rhombohedral LaAlO3 (space group R-3c) / AM05 / energy relative to the I4/mcm structure: -0.24 meV/atom
ScAlO3 (space group Imma) / DFT (LDA) (remark: doubtful: it includes the strain energy of another functional's geometry) / energy relative to the I4/mcm structure: -107.8 meV/atom
CsCl-type indium monoselenide / PET-MAD-S 1.6 (machine-learned potential) / energy relative to the I4/mcm structure: 349.4 meV/atom
magnesium titanate perovskite (space group Pnma) / DFT (LDA) (remark: doubtful: it includes the strain energy of another functional's geometry) / energy relative to the I4/mcm structure: -163.2 meV/atom
TlAlH4 (space group P4/mmm) / DFT-r2SCAN (remark: doubtful: it includes the strain energy of another functional's geometry) / energy relative to the I4/mcm structure: 2.92 meV/atom
InS (space group Pm-3m) / rSCAN (remark: doubtful: it includes the strain energy of another functional's geometry) / energy relative to the I4/mcm structure: 340.3 meV/atom
cubic SrSnO3 (space group Pm-3m) / DFT-r2SCAN / energy relative to the I4/mcm structure: 26.74 meV/atom
SrTaNO2 (space group Ama2) / MACE-MPA-0 (machine-learned potential) / energy relative to the I4/mcm structure: -49.99 meV/atom
cubic cesium lead bromide / DFT-PBE (remark: doubtful: it includes the strain energy of another functional's geometry) / energy relative to the I4/mcm structure: 12.52 meV/atom
orthorhombic lanthanum scandate / MACE-MPA-0+D3(BJ) (machine-learned potential) / energy relative to the I4/mcm structure: -56.76 meV/atom